Simulation summary

Within PBEsol ΔSCF on r2SCAN+rVV10 geometries, a surface O atom (bonded to 2 Hf; 3.6 Å below the adsorbate-free surface's top heavy atom) beside intact adsorbed SiMe2(NMe2)2 on fluorinated monoclinic HfO2(-111), with 18.3 F per nm² (coverage 0.76 per nm²) (remark: its lab check passed, but had no case like this; the surface is metastable, as it has a lower form; a bond of the surface opens) is found to have a core-level O 1s binding energy (from the vacuum level of the adsorbate-free surface, calibrated to one measured line) of 536.84 eV and a core-level O 1s binding-energy shift (relative to the substrate's own line) of -0.99 eV.
An O atom (bonded to H and C, and to Al of the surface) of intact adsorbed iPrOH on non-crystalline Al2O3 carrying 7.2 fluorine atoms per nm² of surface (θ = 0.90 nm⁻²) was studied in PBEsol ΔSCF on r2SCAN+rVV10 geometries (remark: its lab check passed, but had no case like this; one small patch, and a learned potential made the glass; the surface is metastable, as it has a lower form), where its core-level O 1s binding energy (from the vacuum level of the adsorbate-free surface, calibrated to one measured line) equals 540.75 eV and its core-level O 1s binding-energy shift (relative to the substrate's own line) equals 3.01 eV.
An O atom (in a molecule with no bond to the surface; bonded to C and Si; accepting an H bond from O) of intact adsorbed SiMe3(OEt) on α-cristobalite SiO2(101) with 4.9 single silanols per nm² (coverage 0.61 per nm²) was studied in r2SCAN ΔSCF on r2SCAN+rVV10 geometries (remark: its lab check passed, but had no case like this), where its core-level O 1s binding energy (from the vacuum level of the adsorbate-free surface, calibrated to one measured line) equals 537.76 eV, its core-level O 1s binding-energy shift (relative to the substrate's own line) equals -0.22 eV, its initial-state part of the O 1s shift (relative to the substrate's own line) equals -0.07 eV and its final-state (screening) part of the O 1s shift (relative to the substrate's own line) equals -0.15 eV.